Computed values

Task: estimate the DFT-r2SCAN result for Ta_Be in wurtzite BeO (remark: the spin is unsure).
Answer: m_loc(Ta), q = +2, PAW-sphere projection 0.72 μB, m_loc(Ta), q = +1, PAW-sphere projection 1.39 μB and m_loc(Ta), q = -4, PAW-sphere projection 0.53 μB

Task: estimate the DFT-r2SCAN result for an In atom (bonded to 5 O; 3.80 Å from the defect) at an O vacancy holding one H (charge +1; as H on metal; the missing O was bonded to 1 In and 2 Ga; nearest metals Ga at 1.8 Å, In at 2.3 Å, Ga at 2.7 Å, In at 3.6 Å and In at 3.6 Å) in a-In–Ga–Zn–O with cation ratio In:Ga:Zn = 4:1:1 (remark: such values missed their lab check, which had only other elements; a learned potential made the glass).
Answer: indium-115 quadrupolar coupling C_Q -155 MHz and ηQ 0.51

Task: estimate the rev-vdW-DF2 result for the reaction Mo(N(CH3)2)* → Mo(CH3NCH2)* + H* on Mo/N-terminated β-Mo2N(001) (remark: this method missed its lab check; the barrier may be too low, as DFT didn't follow the whole path).
Answer: forward activation barrier from the adsorbed reactant 0.87 eV

Task: estimate the DFT-HSE06 result for the Sn_Si–V_O pair in α-quartz SiO2 (charge -1, spin 1/2, about C1 symmetry, nucleus: O with 2 Si at 1.61 to 1.63 Å, 3.76 Å from the atom with the most spin).
Answer: spin-up minus spin-down p occupation in the atom's PAW sphere 0.037 electrons